Calculations on SnGeSb2Se2Te3 [#8] with SevenNet-0 (machine-learned potential) (remark: doubtful: the cell and its end members may not have kept one structure) yield an energy of mixing from Ge2Sb2Se2Te3 and Sn2Sb2Se2Te3 in the Cm structure of -7.653 meV/atom.